YScMn2CSi2 (Cm), (010) surface, 3.7 Å film
functional: DFT-r2SCAN
density of states within about 0.2 eV of the Fermi level: 0.459 states/eV per atom
spin polarisation near the Fermi level: -30.80 %
largest spin moment on one atom: 3.057 μB

InAl5 (P4/mmm), (110) surface, 4.2 Å film
functional: DFT-HSE06
remark: doubtful
density of states within about 0.2 eV of the Fermi level: 0.469 states/eV per atom

orthorhombic Nb (niobium) (#66), (001) facet, 14.4-Å-thick slab
functional: DFT-HSE06
density of states within about 0.2 eV of the Fermi level: 0.969 states/eV per atom

hexagonal VRu3 (#194)
functional: BLYP
density of states within about 0.2 eV of the Fermi level: 1.365 states/eV per atom

BaSc2S3 (P-3m1), (11-20) surface, 9.5 Å film
functional: optB88-vdW
density of states within about 0.2 eV of the Fermi level: 0.656 states/eV per atom

TiPtNiZn (I-4m2), (100) surface, 5.7 Å film
functional: DFT-r2SCAN
density of states within about 0.2 eV of the Fermi level: 0.814 states/eV per atom

orthorhombic Ti2Sn (#62), (001) facet, 17.1-Å-thick slab
functional: DFT-r2SCAN
density of states within about 0.2 eV of the Fermi level: 1.044 states/eV per atom

orthorhombic Au2Ag6Sb (#71), (010) facet, 8.7-Å-thick slab
functional: WC
density of states within about 0.2 eV of the Fermi level: 0.282 states/eV per atom

hexagonal Mg3RuRh2Sn3 (#189)
functional: DFT-HSE06
remark: doubtful
density of states within about 0.2 eV of the Fermi level: 0.316 states/eV per atom

TaVSi (P4/nmm)
functional: MS0
density of states within about 0.2 eV of the Fermi level: 0.477 states/eV per atom

monoclinic Au2Cu3Al2 (#12), (001) facet, 18.9-Å-thick slab
functional: DFT-HSE06
density of states within about 0.2 eV of the Fermi level: 0.264 states/eV per atom

tetragonal CaRhP (#109), (110) facet, 10.2-Å-thick slab
functional: MVS
density of states within about 0.2 eV of the Fermi level: 0.386 states/eV per atom

cubic YbPb3 (#221)
functional: DFT-HSE06
density of states within about 0.2 eV of the Fermi level: 0.291 states/eV per atom

tetragonal RuRhPt2Al4 (#99), (110) facet, 4.3-Å-thick slab
functional: DFT-PBEsol
remark: doubtful
density of states within about 0.2 eV of the Fermi level: 0.655 states/eV per atom

δ-platinum dibismuthide, (100) facet, 11.2-Å-thick slab
functional: vdW-DF-cx
density of states within about 0.2 eV of the Fermi level: 0.420 states/eV per atom

orthorhombic MgNiSn2 (#65), (100) facet, 4.6-Å-thick slab
functional: HSE12s
density of states within about 0.2 eV of the Fermi level: 0.476 states/eV per atom

MgHf2Ir3 (P4/mmm), (101) surface, 9.0 Å film
functional: DFT-HSE06
density of states within about 0.2 eV of the Fermi level: 0.291 states/eV per atom

monoclinic Cu3Al5 (#12), (100) facet, 13.9-Å-thick slab
functional: DFT-r2SCAN
remark: doubtful
density of states within about 0.2 eV of the Fermi level: 0.334 states/eV per atom

tetragonal CoNi2Al2 (#139), (001) facet, 14.4-Å-thick slab
functional: mBEEF
density of states within about 0.2 eV of the Fermi level: 0.590 states/eV per atom

tetragonal MoNiAu2 (#99), (110) facet, 3.9-Å-thick slab
functional: DFT-HSE06
density of states within about 0.2 eV of the Fermi level: 0.236 states/eV per atom

La4InTe3 (I4/mmm), (100) surface, 9.6 Å film
functional: DFT-r2SCAN
density of states within about 0.2 eV of the Fermi level: 0.473 states/eV per atom

orthorhombic BaCuSnSb (#63), (001) facet, 12.0-Å-thick slab
functional: DFT-PBEsol
density of states within about 0.2 eV of the Fermi level: 0.489 states/eV per atom

orthorhombic Pd8CuGe2 (#71), (001) facet, 5.7-Å-thick slab
functional: DFT-HSE06
density of states within about 0.2 eV of the Fermi level: 0.443 states/eV per atom

rhombohedral Au2Sn3 (#167), (10-10) facet, 8.4-Å-thick slab
functional: AM05
remark: doubtful
density of states within about 0.2 eV of the Fermi level: 0.370 states/eV per atom